Calculated properties

compound & space group & system & theory & result \\
\hline
c-BN & - & sulfur-magnesium pair ($\mathrm{S_{N}}$–$\mathrm{Mg_{B}}$) & PBE0 & binding energy (positive if they attract) (Mg_B(0) + S_N(+1) → Mg_B–S_N(+1)) -0.23 eV; binding energy (positive if they attract) (Mg_B(-1) + S_N(+1) → Mg_B–S_N(0)) 0.11 eV \\
hafnium silicide (Hf$_3$Si$_2$) & P4/mbm & (201) facet, top layer Si, then Hf & DFT (r2SCAN) & outer atoms move out from slab middle (Si) 0.05 Å \\
Mg4TiN4 & P-1 & C on N's site, site 2i at 0.49 0.81 0.89 & r²SCAN with HSE06 band edges & unpaired electrons (charge +1) 2; unpaired electrons (charge 0) 1; unpaired electrons (charge -1) 0.00 \\
intermetallic MnFe$_{14}$Ga & Cmmm & (001) facet, top layer 2 Fe, then 2 Fe and 4 Fe & DFT (r2SCAN) & work function 4.81 eV \\